{"formula": "amorphous TiO2 with 4.1 OH/nm²", "case": "tricarbonyl(trimethylenemethane)ruthenium adsorbed on a full inhibitor layer of acetic acid (bound by AcOH + OH* → C2H3O2* + H2O; 4.1 per nm²), less one molecule per cell,, surface cell area 1.46 nm²", "xc": "transition-state theory on rev-vdW-DF2//r2SCAN+rVV10", "remark": "not checked against measurements; one patch of a glass that a learned potential made; with estimated vibrations", "k_B T² d ln k_des/dT for molecular desorption at 250 °C [eV]": 0.58, "log10[k_des,mol (s⁻¹)] at 150 °C": 10.6, "log10[k_des,mol (s⁻¹)] at 250 °C": 12.0, "log10[k_des,mol (s⁻¹)] at 350 °C": 12.8}
{"formula": "reaction SiH2(OH)-SiF3 + OH⁻ (Si-Si cleavage, aqueous, Si cluster model)", "case": "3 additional explicit water molecules, 1 M etchant, associative mechanism", "xc": "PBE0-D3(BJ)/SMD//B3LYP-D4", "remark": "this method missed its lab check", "overall free-energy barrier ΔG‡ (25 °C, largest climb from the reactants or any earlier minimum) [kJ/mol]": 49.1, "log10 of the Eyring rate constant per bond (s⁻¹) at 25 °C and 1 M etchant": 4.2}